HSE06+D3(BJ) predicts that the (11-20) surface of InGa2AlSb4 in P3m1 (8.8 Å film) has a valence band maximum below the vacuum level of 5.22 eV.
PBE predicts that the (11-20) Ge5Si surface in P3m1 (8.1 Å layer with hydrogen surface passivation) has a valence band maximum below the vacuum level of 4.53 eV.
PBE0@PBE predicts that the neutral point defect V(Zr) in a sheet of ZrPI (periodic cell with 36 atoms) (remark: doubtful) has a valence band maximum below the vacuum level of 5.64 eV.
HSE06@PBE gives a two-dimensional (2D) nanosheet of ordered MoS1.5Se0.5 in C2/m (2-layer) a valence band maximum below the vacuum level of 5.16 eV.
PBEsol gives the (001) aluminum nitride surface in Fm-3m (6.1-Å-thick slab) a valence band maximum below the vacuum level of 4.94 eV. As measured, AlN (P63mc) has an ionisation energy of 9.5 eV (air-exposed epitaxial film, unchanged after sputter and anneal, synchrotron ARUPS).
PBE predicts that the (10-11) corundum-type indium oxide surface in R-3c (4.6-Å-thick slab) has a valence band maximum below the vacuum level of 5.87 eV. In the lab, In2O3 (Ia-3) shows an ionisation energy of 8.15 eV.
PBE0@PBE gives the (110) surface of Pb2SeS in P4/mmm (6.1 Å film) a valence band maximum below the vacuum level of 5.18 eV.
LDA gives the (11-20) NaAlSSe surface in R3m (5.4-Å-thick slab) a valence band maximum below the vacuum level of 4.76 eV.
PBEsol gives the (110) surface of NaLaS2 in I41/amd (4.1 Å film) a valence band maximum below the vacuum level of 4.94 eV.
vdW-DF-C09 gives a two-dimensional (2D) nanosheet of In5GaTe3Se3 in Cm (2-layer) (remark: doubtful) a valence band maximum below the vacuum level of 5.19 eV.
r²SCAN+rVV10 predicts that a two-dimensional (2D) nanosheet of alpha-molybdenum ditelluride (2-layer) has a valence band maximum below the vacuum level of 5.05 eV. In experiments on MoTe2 (P63/mmc), the ionisation energy is 4.9 eV ((0001) face, photoemission).
PBE gives the (10-10) surface of wurtzite GaN in P63mc (5.6 Å film) a valence band maximum below the vacuum level of 5.70 eV. In the lab, GaN (P63mc) shows an ionisation energy of 7.5 eV (p-type; sum of electron affinity and band gap).